SiOCH, modeled as methylated amorphous SiO2 with 2.8 Si-CH3 and 1.4 OH per nm², tricarbonyl(trimethylenemethane)ruthenium adsorbed on a full inhibitor layer of (tert-butyl)(dimethylamino)dimethylsilane (bound by SiMe2(tBu)(NMe2) + H* → SiC6H15* + C2H7N; 0.7 per nm²), A = 1.45 nm² per cell by transition-state theory on HSE06-D3(BJ)//r2SCAN+rVV10 (remark: not checked against measurements; one patch of a glass that a learned potential made; the slab may have a lower form; with estimated vibrations) => log10(k_des/s⁻¹) for molecular desorption at 150 °C 11.3, log10(k_des/s⁻¹) for molecular desorption at 250 °C 12.5
amorphous HfO2 with 6.7 OH/nm², reaction O-H* + MoO2Cl2 → O-MoO2Cl* + HCl at a full inhibitor layer of bis(dimethylamino)dimethylsilane (bound by SiMe2(NMe2)2 + H* → SiC4H12N* + C2H7N; 1.7 per nm²), A = 1.19 nm² per cell by rev-vdW-DF2//r2SCAN+rVV10 (remark: not checked against measurements; a structure isn't fully relaxed; one patch of a glass that a learned potential made) => ΔE_rxn (separated reactants → adsorbed products) -0.67 eV
(0001)-oriented Ru with a (2×2) superstructure of hcp-bound O (one O per four surface Ru atoms), reaction Hf(NMe2)4 → Hf(NMe2)3* + NMe2* (Hf(NMe2)4 = tetrakis(dimethylamido)hafnium), A = 1.01 nm² per cell by optB88-vdW//r2SCAN+rVV10 (remark: r2SCAN+rVV10 missed its lab check on barriers; an approximate top, which may be no true saddle; crowded by its periodic images; the saddle may be that of another motion) => surface reaction barrier starting from the adsorbed state 0.24 eV
bare W(110), reaction SiH2(NEt2)2 → SiH(NEt2)2* + H* (SiH2(NEt2)2 = bis(diethylamino)silane) at a full inhibitor layer of aniline (bound by aniline → C6H6N* + ½ H2; 2.7 per nm²), less one molecule per cell,, 1.48 nm² cell by rev-vdW-DF2//r2SCAN+rVV10 (remark: not checked against measurements; an unconfirmed saddle) => saddle-point energy relative to the isolated reactants -2.10 eV, increase in TS energy caused by the inhibitor, relative to the uninhibited surface, each at its best site 1.31 eV
clean (100) surface of TiN, tricarbonyl(cycloheptatriene)molybdenum adsorbed on a full inhibitor layer of 3-hexyne (bound by hexyne → C6H9* + ½ H2; 2.8 per nm²), A = 1.78 nm² per cell by transition-state theory on r2SCAN+rVV10 (remark: not checked against measurements; with estimated vibrations) => Arrhenius activation energy E_a,des for desorption of the intact molecule, T = 250 °C 0.56 eV, base-10 logarithm of the Arrhenius A factor for non-dissociative desorption in s⁻¹ at 250 °C 17.9, log10(k_des/s⁻¹) for molecular desorption at 150 °C 11.2, log10(k_des/s⁻¹) for molecular desorption at 250 °C 12.5